r²SCAN gives a single additional Cu atom in cobalt silicide CoSi2 (Fm-3m, #225) (on a Co site, having kicked out the Co atom) a distance from the Cu defect atom to the nearest Co site of the perfect lattice of 0.03 Å.